Simulation summary

## bare hexagonal La2O3(0001), recoil ejection of O from the surface, kick along the outward normal to the O atom, which has 3 O-La bonds to the surface and is outermost, 1.20 nm² cell at 0 K, one trajectory after a recoil of 10.56 eV
r²SCAN molecular dynamics results
out-of-plane kinetic energy of the oxygen atom at 48.08 fs: 2.04 eV
out-of-plane kinetic energy of the oxygen atom at 57.44 fs: 1.77 eV